Computed values

tetragonal perovskite barium metaplumbate by r²SCAN -> nearest neighbours (Pb–O) 2.17 Å, nearest neighbours (Ba–O) 2.77 Å